DFT results

| compound | system | experiment | theory | remark | result |
|---|---|---|---|---|---|
| vertical gallium selenide/germanium selenide heterostructure of monolayers | - | - | r²SCAN+rVV10 | - | binding energy per unit area 16.21 meV Å⁻²; separation between the two sheets 3.40 angstrom; interfacial dipole -0.083 eV |
| copper(111)–Sr-terminated cubic perovskite-structured strontium molybdate(IV) (001) interface | - | - | r²SCAN+rVV10 | - | separation work 1.35 J m⁻²; metal–substrate work of adhesion W$_a$ (not exceeding 2σ_metal) 1.35 J m⁻²; Young–Dupré contact angle 106 ° |
| platinum diselenide (0001) (P$\bar{3}$m1) deposited on BaMg$_2$Bi$_2$(0001) (P$\bar{3}$m1) | - | - | r²SCAN+rVV10 | this method failed a lab check: work of separation | ideal work of separation (W$_{sep}$) 0.50 J m⁻² |
| dicalcium silicide (100) (Pnma) on tungsten diselenide (0001) (P6$_3$/mmc) | - | - | r²SCAN+rVV10 with HSE06 band edges | - | valence-band edge of Ca$_2$Si above that of WSe$_2$ 1.25 eV; conduction-band edge of Ca$_2$Si above that of WSe$_2$ 0.51 eV |
| silicon(110)–rhodium silicide interface, with interfacial As | - | - | r2SCAN meta-GGA | - | specific interfacial energy 1.07 J m⁻² |
| vertical palladium diselenide/platinum diselenide heterostructure of monolayers | - | - | r²SCAN+rVV10 with HSE06 band edges | this method failed a lab check: barrier for holes | valence-band edge of PtSe$_2$ above that of PdSe$_2$ 0.140 eV |
| crystalline ZrAlN$_2$/alumina | - | - | r2SCAN meta-GGA | a learned potential made the glass | separated-electrode WF 2.861 eV; unrelaxed W$_{sep}$ 2.367 J m⁻² |
| ZnZr on amorphous Al2O3 | - | - | r2SCAN meta-GGA | a learned potential made the glass | separated-electrode WF 3.597 eV; unrelaxed W$_{sep}$ 2.187 J m⁻² |
| palladium(001)–Si-terminated W5Si3-structured pentatungsten trisilicide (110) interface | - | - | r²SCAN+rVV10 | this method failed its lab check | separation work 4.20 J m⁻²; metal–substrate work of adhesion W$_a$ (not exceeding 2σ_metal) 4.20 J m⁻²; Young–Dupré contact angle 1 ° |
| Fm-3m TaC(100) on Fm-3m HfO2(111) | - | - | r²SCAN+rVV10 | this method failed a lab check: work of separation | ideal work of separation (W$_{sep}$) 1.38 J m⁻² |
| Re on AlP(001) | - | - | r2SCAN meta-GGA | - | specific interfacial energy 1.41 J m⁻² |
| calcium cyanamide (11$\bar{2}$0) (R$\bar{3}$m) deposited on lanthanum oxysulfide (01$\bar{1}$1) (P$\bar{3}$m1) | - | - | r²SCAN+rVV10 | - | ideal work of separation (W$_{sep}$) 0.73 J m⁻²; minimum atom–atom distance between film and substrate 2.22 angstrom; interfacial dipole -0.51 eV |
| aluminum nitride (10$\bar{1}$0)–titanium monosulfide interface | - | - | r2SCAN meta-GGA | - | specific interfacial energy 2.19 J m⁻² |
| ruthenium(0001) (P6$_3$/mmc) deposited on platinum dioxide (110) (Pnnm) | - | - | r²SCAN+rVV10 | - | minimum atom–atom distance between film and substrate 1.96 angstrom; interfacial dipole -2.11 eV |
| 4H-SiC(0001)–ZrZn$_2$ interface | - | - | r²SCAN with HSE06 band edges | this method failed its lab check | n-type Schottky barrier height 0.87 eV; p-type Schottky barrier height 2.27 eV |
| N in place of Si at the interface of C49-TiSi2(010) on Si(001) | 1.69×10¹⁴ per cm² | - | r2SCAN meta-GGA | another sort of site lies lower; the contact is strongly strained; an idealized interface; this method failed its lab check | energy difference between the substitutional Si site in the first atomic layer of C49-TiSi$_2$ and the main interface site (former minus latter) 0.00 eV; energy difference between X_Si in bulk C49-TiSi$_2$ and the impurity at the main interface site (bulk minus interface) 2.50 eV; ΔE for the interstitial in bulk C49-TiSi$_2$ vs. the main interface site 2.30 eV |
| Hf$_{0.1}$Si$_{0.9}$O$_2$/germanium interface | - | - | r2SCAN meta-GGA | a learned potential made the glass; this method failed its lab check | density of the insulating layer 2.778 g/cm³; ε$_∞$ of the gate dielectric 2.253 |
| thorium monotelluride (110) (Pm$\bar{3}$m) deposited on praseodymium(III) oxide (110) (Ia$\bar{3}$) | - | - | r²SCAN+rVV10 | - | minimum atom–atom distance between film and substrate 2.17 angstrom; interfacial dipole 1.31 eV |
| lead(111)–Sn-terminated 211 MAX-structured zirconium tin carbide (0001) interface | - | - | r²SCAN+rVV10 | - | separation work 1.49 J m⁻²; metal–substrate work of adhesion W$_a$ (not exceeding 2σ_metal) 0.93 J m⁻²; Young–Dupré contact angle 0 ° |
| silver(001)–BaO-terminated cubic perovskite-structured barium titanate (001) interface | - | - | r²SCAN+rVV10 | this method failed a lab check: a work of adhesion's change between two substrates | separation work 0.54 J m⁻²; metal–substrate work of adhesion W$_a$ (not exceeding 2σ_metal) 0.54 J m⁻²; Young–Dupré contact angle 126 ° |
| titanium nitride (001)–TaN-terminated tantalum nitride (0001) (ε-TaN type) interface | - | - | r²SCAN+rVV10 | - | separation work 2.09 J m⁻²; metal–substrate work of adhesion W$_a$ (not exceeding 2σ_metal) 2.09 J m⁻²; Young–Dupré contact angle 80 °; separation between the metal and substrate slabs 2.09 angstrom |
| tin(100)–M′-fergusonite-structured yttrium tantalate ($\bar{1}$11) interface | - | - | r²SCAN+rVV10 with HSE06 band edges | - | n-type Schottky barrier height 1.48 eV |
| P4/nmm LaOCl(001) on Fm-3m Ir(100) | - | - | r²SCAN+rVV10 | this method missed its lab check | static relative permittivity of the film normal to the interface 10.5 |
| In0.0625Ga0.9375N/Al0.5Ga0.5N on GaN(0001) | - | - | HSE06 with spin–orbit coupling | this method failed a lab check: barrier for holes | valence-band edge of In$_{0.0625}$Ga$_{0.9375}$N above that of Al$_{0.5}$Ga$_{0.5}$N 0.410 eV |
| neodymium hexaboride (111) (Pm$\bar{3}$m) on top of zinc selenide (110) (F$\bar{4}$3m) | - | - | r²SCAN+rVV10 with HSE06 band edges | this method failed a lab check: a barrier's change between two metals on one substrate; 4f levels left out | n-type Schottky barrier height 0.81 eV; p-type Schottky barrier height 1.53 eV |
| R-3m Sb(0001) on C2/m Sb2AsS2(20-1) | - | - | r²SCAN+rVV10 with HSE06 band edges | this method failed a lab check: a barrier's change between two metals on one substrate | n-type Schottky barrier height 0.50 eV; p-type Schottky barrier height 0.10 eV |
| Mo$_2$GaC(0001) (P6$_3$/mmc) deposited on zirconia(001) (P4$_2$/nmc) | - | - | r²SCAN+rVV10 | - | minimum atom–atom distance between film and substrate 2.01 angstrom; interfacial dipole 0.26 eV |
| gallium phosphide (110) (F$\bar{4}$3m) on aluminum phosphide (110) (F$\bar{4}$3m) | - | the interface of AlP with GaP (zincblende): valence band offset = 0.55 eV (GaP's edge is the higher) | r²SCAN+rVV10 | - | valence-band edge of GaP above that of AlP 0.59 eV |
| Al(001)/GaAs(001) interface with As termination and Be on the Ga site | 1.56·10¹⁴ at./cm² | - | r2SCAN meta-GGA | the Fermi level reaches a band edge; an idealized interface; this method failed its lab check on Si and Ge | change in the conduction-band Schottky barrier with dopant segregation (doped − undoped) 0.45 eV |
| magnesium oxide (100) (Fm$\bar{3}$m) deposited on platinum(100) (Fm$\bar{3}$m) | - | - | r²SCAN+rVV10 | this method missed its lab check | bulk static ε$_r$ of the film material along the surface normal 9.38; optical permittivity ε$_{opt}$ of the film material (bulk crystal, along the film normal) 3.01 |
| P2/c GdTaO4(010) on Pnma YF3(101) | - | - | r²SCAN+rVV10 | - | ideal work of separation (W$_{sep}$) 0.94 J m⁻²; minimum atom–atom distance between film and substrate 2.23 angstrom; interfacial dipole -0.40 eV |
| interface of Al$_{0.125}$Ga$_{0.875}$As$_{0.25}$P$_{0.75}$ with gallium phosphide (substrate: GaP(001)) | - | - | HSE06 with spin–orbit coupling | - | conduction-band edge of GaP above that of Al$_{0.125}$Ga$_{0.875}$As$_{0.25}$P$_{0.75}$ 0.071 eV; valence-band edge of Al$_{0.125}$Ga$_{0.875}$As$_{0.25}$P$_{0.75}$ above that of GaP 0.143 eV; theoretical band gap E$_g$ of Al$_{0.125}$Ga$_{0.875}$As$_{0.25}$P$_{0.75}$ 2.004 eV; theoretical band gap E$_g$ of GaP 2.218 eV |